Computed values

| formula | space group | functional | result |
|---|---|---|---|
| orthorhombic AlCoNbRu | Pmmm | PBEsol+SOC | density of electronic states g(E) within roughly 0.2 eV on either side of the Fermi level 0.701 states/eV per atom; largest local magnetic moment (spin contribution) 0.612 μB; maximum absolute local orbital moment 0.021 μB |
| LaZn2GeC | Cmcm | DFT-LDA | density of electronic states g(E) within roughly 0.2 eV on either side of the Fermi level 0.419 states/eV per atom |